DFT results

crystal & functional & remark & result \\
\hline
a-Ni$_{58}$Pd$_{18}$P$_6$N$_{18}$ & r²SCAN & a learned potential made the glass & density 8.419 g/cm3; average CN 10.3; average bond length d$_{avg}$ 2.463 Å; formation energy per atom (E$_{form}$) 0.0294 eV per atom \\
a-Ge$_{16}$Te$_{22}$Se$_{62}$ & r2SCAN+rVV10 & a learned potential made the glass & density 4.616 g/cm3; Young's modulus of elasticity 15.4 GPa; average CN 2.37; average bond length d$_{avg}$ 2.462 Å; formation energy per atom (E$_{form}$) -0.0571 eV per atom \\
a-(Ta$_2$O$_5$)$_{0.573}$(HfO$_2$)$_{0.387}$(Al$_2$O$_3$)$_{0.04}$ & r2SCAN+rVV10 & a learned potential made the glass & density 7.849 g/cm3; Young's modulus of elasticity 105 GPa; mean cation coordination number 5.77; average bond length d$_{avg}$ 1.995 Å; formation energy per atom (E$_{form}$) -3.18 eV per atom \\
a-Si$_{0.6}$Y$_{0.4}$O$_{1.015}$N$_{0.523}$ & r2SCAN+rVV10 & a learned potential made the glass & density 3.804 g/cm3; Young's modulus of elasticity 116 GPa; mean cation coordination number 4.97; average bond length d$_{avg}$ 2.026 Å; formation energy per atom (E$_{form}$) -2.65 eV per atom \\
a-(Ta$_2$O$_5$)$_{0.681}$(GeO$_2$)$_{0.235}$(TiO$_2$)$_{0.084}$ & r2SCAN+rVV10 & a learned potential made the glass & density 6.707 g/cm3; Young's modulus of elasticity 79.3 GPa; mean cation coordination number 5.29; average bond length d$_{avg}$ 1.920 Å; formation energy per atom (E$_{form}$) -2.87 eV per atom \\
a-Sb$_{11}$Se$_{89}$ & r2SCAN+rVV10 & a learned potential made the glass & density 4.496 g/cm3; Young's modulus of elasticity 13.6 GPa; formation energy per atom (E$_{form}$) 0.0314 eV per atom \\
a-Si$_{0.58}$Mg$_{0.33}$Y$_{0.09}$O$_{1.182}$N$_{0.295}$ & r2SCAN+rVV10 & a learned potential made the glass & density 3.048 g/cm3; Young's modulus of elasticity 108 GPa; mean cation coordination number 4.51; average bond length d$_{avg}$ 1.890 Å; formation energy per atom (E$_{form}$) -2.67 eV per atom \\
a-(SiO$_2$)$_{0.734}$(Al$_2$O$_3$)$_{0.184}$(Y$_2$O$_3$)$_{0.082}$ & r2SCAN+rVV10 & a learned potential made the glass & density 2.802 g/cm3; Young's modulus of elasticity 80.2 GPa; mean cation coordination number 4.41; average bond length d$_{avg}$ 1.800 Å; formation energy per atom (E$_{form}$) -3.13 eV per atom \\
Co$_{55}$Zr$_{15}$B$_5$P$_{25}$ metallic glass & r²SCAN & a learned potential made the glass & density 7.332 g/cm3; average CN 11.3; average bond length d$_{avg}$ 2.557 Å; formation energy per atom (E$_{form}$) -0.422 eV per atom \\
a-(HfO$_2$)$_{0.62}$(TiO$_2$)$_{0.38}$ & r2SCAN+rVV10 & a learned potential made the glass & density 7.414 g/cm3; Young's modulus of elasticity 144 GPa; mean cation coordination number 6.10; average bond length d$_{avg}$ 2.051 Å; formation energy per atom (E$_{form}$) -3.56 eV per atom \\
a-Hf$_{0.9}$Al$_{0.1}$O$_{1.752}$N$_{0.132}$ & r2SCAN+rVV10 & a learned potential made the glass & density 9.186 g/cm3; Young's modulus of elasticity 162 GPa; mean cation coordination number 6.17; average bond length d$_{avg}$ 2.090 Å; formation energy per atom (E$_{form}$) -3.54 eV per atom \\
a-Ge$_{17}$Te$_{75}$Se$_8$ & r2SCAN+rVV10 & a learned potential made the glass & density 5.364 g/cm3; Young's modulus of elasticity 19.0 GPa; average CN 2.45; average bond length d$_{avg}$ 2.691 Å; formation energy per atom (E$_{form}$) 0.0576 eV per atom \\